Simulation summary

amorphous InGaZnO4 (cooled at 270 K/ps), Zn atom (with a share of the trapped electrons; neighbours O at 1.91 and 1.93 Å; nearest metal In at 2.61 Å; 1.48 Å from the defect) at an O vacancy holding one H (charge -1; as H on metal; the missing O was bonded to 2 In and 1 Ga; nearest metals Zn at 1.5 Å, In at 1.9 Å, Zn at 2.1 Å, Zn at 2.6 Å and Ga at 3.0 Å) by LAK ΔSCF on r2SCAN geometries (remark: not checked against measurements; a learned potential made the glass; metals trap two of the electrons, and in HSE06 such forms are almost never as stable as charge +1; includes a lasting rearrangement of the glass; without the cell's charged background, about 0.2 eV higher per unit of positive charge) → Zn 2p chemical shift in binding energy, referenced to the average of all Zn sites in the defect-free film 0.35 eV